compound & space group & system & functional & remark & result \\
\hline
In₂TeS & #69 & -0.5% (001) biaxial strain & r²SCAN & - & unit-cell edge length a 6.950 Å; lattice constant b 11.69 Å; c lattice constant 11.81 Å; mass per unit volume 5.388 g/cm3; mean NN distance 2.823 Å; minimum first-shell distance around Te 2.811 Å \\
Mn₃NiAs & #123 & - & PET-OMat-S (machine-learned potential) & not the ground state; without LO-TO splitting & ω_max(Γ) 442 cm⁻¹ \\